Simulation summary

Crystal & Space group & Case & Functional & Remark & Result \\
\hline
monoclinic HfO2 & P21/c & La on Hf's site next to Nb on Hf's site, charge +2, spin 1, about C1 symmetry, nucleus: O with 1 O at 2.09 Å and 4 Hf at 2.20 to 2.51 Å, 8.06 Å from the atom with the most spin & PBEsol on HSE06 geometries & - & ¹⁷O Fermi contact term -26.0 MHz; anisotropic ¹⁷O hyperfine coupling constant b (A∥ = a + 2b) -32.6 MHz; ¹⁷O quadrupolar coupling constant CQ -5.84 MHz; integrated spin magnetization in the atom's Voronoi volume 0.414 electrons \\
α-alumina & No. 167 & Rh substitutional on Al (RhAl), charge +1, spin 1/2, about C1 symmetry, nucleus: O with 3 Al at 1.86 to 2.00 Å and 1 Rh at 1.95 Å, 1.95 Å from the atom with the most spin & r²SCAN on HSE06 geometries & in a test radical the isotropic part was over 25% off the all-electron value & ¹⁷O Fermi contact term -9.47 MHz; anisotropic ¹⁷O hyperfine coupling constant b (A∥ = a + 2b) -10.3 MHz \\
monoclinic ZrO2 & P21/c & N on O's site next to Si on Zr's site, charge +2, spin 1/2, on the O site with 3 Zr at a mean 2.09 Å, about C1 symmetry, nucleus: O with 3 Zr at 2.05 to 2.13 Å, 2.66 Å from the atom with the most spin & r²SCAN on HSE06 geometries & in a test radical the isotropic part was over 25% off the all-electron value & ¹⁷O Fermi contact term -14.6 MHz; anisotropic ¹⁷O hyperfine coupling constant b (A∥ = a + 2b) -3.38 MHz \\